V<sub>4</sub>K<sub>2</sub>O<sub>9</sub> [No. 12] was studied in PBE+U, where its magnetic moment equals 0.27 μB per atom.
Within PBE+U, Ga<sub>3</sub>MnSr<sub>2</sub>O<sub>8</sub> [No. 4] is found to have a magnetic moment of 0.29 μB per atom.